First-principles data

CuIn₂BiSe₂ (space group I-4m2) | DFT (PBEsol) | atomic volume: 28.3 Å3/atom
Mg₂AgZn₂Hg (space group C2/m), +0.75% biaxial strain in the (001) plane | PET-OMat-S (machine-learned potential) | atomic volume: 19.0 Å3/atom
La₂NiAs₂ (space group I4/mmm) | DFT (PBEsol) | atomic volume: 25.4 Å3/atom
ScSiTe₃ (space group P-31m) | SCAN+rVV10 | atomic volume: 30.6 Å3/atom